amorphous Y2O3, reaction Y-O + HBr → Y-Br + H-O of one molecule with one Y-O bond, at one 2.2 Å bond picked as typical, with the attacked Y bonded to 6 O, and the leaving O to 4 Y at angles of 104°, 106° and 134° to the bond by PBE0-D3(BJ) on r²SCAN+rVV10 geometries (remark: a learned potential made the glass; the molecule falls apart with no barrier; the attacked bond doesn't fully break) → calculated gap of the cell at Γ (in the product) 5.66 eV